Computed values

* B12 Br1 Cs3 H12 [R-3m, No. 166], (10-11) slab, terminated by a half-occupied layer of Cs₂Br over H, from the bulk band edges: HSE06 valence band maximum below the vacuum level 6.15 eV
* B1 Cl2 O3 Rb1 Zn2 [R32, No. 155], Hᵢ: HSE06 (+/−) charge transition level above the VBM 3.85 eV, (+/−) charge transition level below the CBM 1.75 eV
* TbAuIn [P-62m], (10-10) surface, ending in TbAuIn over In: r2SCAN workfunction 3.97 eV
* Ba1 Te2 [I4/mcm, No. 140], (112) slab, terminated by a half-occupied layer of Ba₂Te₂ over Te, from the bulk band edges: HSE06 valence band maximum below the vacuum level 3.97 eV
* Gd3 O24 Y13 [C2, No. 5], (001) slab, terminated by YO₂ over Y₂O, from the bulk band edges: r2SCAN valence band maximum below the vacuum level 5.16 eV
* Al4 Ba1 O7 [Pmn2₁, No. 31], (010) slab, terminated by 2 O over BaAl₂: r2SCAN energy of occupied surface states above the valence band maximum 1.74 eV, directionally averaged tensile surface stress -0.2 N/m
* garnet Y₃Al₅O₁₂, V_O⁰, neutral charge state: RPA+ on r2SCAN's orbitals (remark: this method missed its lab check) defect formation energy (DFE) w.r.t. one half of a free O₂ molecule 6.98 eV
* Ca4ZrTi3Si4O20 [P-1], (11-2) surface, ending in 4 O over 4 O and Ca4ZrTi3Si4O4, from the bulk band edges: HSE06 electron affinity χ 3.32 eV